HSE06 predicts that interstitial In near the a-Al₂O₃/a-InGa₃Zn₂O₈ interface (interface 1, 1.7 Å into a-InGa₃Zn₂O₈, charge +3: bonded to 5 O, charge +1: bonded to 3 O + 1 Zn) (remark: one site in one model; one charge is only metastable; the glass itself may hold the carrier; includes a wider rearrangement of the stack; not converged with the cell's size; this method missed its lab check; includes rebonding) has an energy of the vertical +2 → +3 charge transition level measured from the valence band edge of amorphous InGa₃Zn₂O₈ of 0.89 eV, an E_relax after vertical transition (+2 → +3) of 2.56 eV and a mass-weighted displacement ΔQ between charge states +3 and +2 of 27.9 amu^½ Å.
optB86b-vdW on r2SCAN geometries gives beryllium hopping between interstitial positions in tungsten mononitride (Pm3̄m) (remark: not checked against measurements) a migration barrier in all three dimensions of 5.90 eV and a transition-state solution energy of Be, highest saddle, vs. elemental bulk Be of 4.89 eV.
transition-state theory with Eckart tunneling on PW6B95-D3(BJ)//ωB97X-D3(BJ) gives the gas-phase ligand exchange Rh(hfac)(CO)2 + BH3 → RhH(CO)2 + BH2OC(CF3)(CHC(CF3)(O)) (hfac: hexafluoroacetylacetonate) (remark: not checked against measurements; one step's saddle wasn't found in DFT; overstated, as the saddle lies below the reactants) a log10 of the high-pressure-limit rate constant (cm³ molecule⁻¹ s⁻¹) at 100 °C of -9.7, a log10 of the high-pressure-limit rate constant (cm³ molecule⁻¹ s⁻¹) at 200 °C of -10.4, a log10 of the high-pressure-limit rate constant (cm³ molecule⁻¹ s⁻¹) at 300 °C of -10.9 and a log10 of the high-pressure-limit rate constant (cm³ molecule⁻¹ s⁻¹) at 400 °C of -11.2.
r2SCAN+rVV10 predicts that an adsorbed V monomer on the clean (001) surface of beta-Mo₂N (remark: this method missed its lab check on metal adatoms; the slab's magnetism may be an artefact) has an adsorption energy relative to the free atom (negative = bound) of -3.409 eV.